{"formula": "amorphous SiO2 with 4.1 OH per nm²", "case": "surface O atom (bonded to H and Si, and to Ti of the adsorbate; donating an H bond to O; 0.4 Å below the adsorbate-free surface's top heavy atom; one of 2 alike) beside intact adsorbed TiI4, coverage 0.69 per nm²", "xc": "r2SCAN ΔSCF on r2SCAN+rVV10 geometries", "remark": "its lab check passed, but had no case like this; one small patch, and a learned potential made the glass; the surface is metastable, as it has a lower form", "O 1s XPS peak position on a binding-energy scale zeroed at the adsorbate-free surface's vacuum level and calibrated with one measured line [eV]": 538.33, "O 1s core-level shift with respect to the substrate line [eV]": 0.13, "initial-state contribution to the O 1s core-level shift relative to the substrate peak [eV]": 0.35, "final-state contribution to the O 1s core-level shift relative to the substrate peak [eV]": -0.22}
{"formula": "hydroxylated (-111) surface of monoclinic HfO2 with 2.3 terminal and 2.3 bridging OH groups per nm²", "case": "O atom (in ClOS; bonded to S, and to Hf of the surface) of reacted SOCl2 (split into ClOS (on Hf and O) and Cl (on Hf)), coverage 0.76 per nm²", "xc": "r2SCAN ΔSCF on r2SCAN+rVV10 geometries", "remark": "its lab check passed, but had no case like this; other products may be lower", "O 1s XPS peak position on a binding-energy scale zeroed at the adsorbate-free surface's vacuum level and calibrated with one measured line [eV]": 537.87, "O 1s core-level shift with respect to the substrate line [eV]": 2.66, "initial-state contribution to the O 1s core-level shift relative to the substrate peak [eV]": 2.08, "final-state contribution to the O 1s core-level shift relative to the substrate peak [eV]": 0.58}